Simulation summary

According to r2SCAN, a (110) slab of chalcopyrite magnesium silicon diphosphide (16.2 Å film) has a surface energy per unit area of 0.90 J m⁻². According to MACE-MPA-0 (machine-learned potential), a (010) slab of orthorhombic RhCo<sub>4</sub> (Immm) (5.2 Å film) has a surface energy per unit area of 2.44 J m⁻².